Q: What does DFT (LDA) give for SnGeSe2S (P21) (remark: doubtful: it includes the strain energy of another functional's geometry)?
A: The mixing energy relative to SnGeSe3 and SnGeS3 in the P21/c structure is 7.809 meV per atom.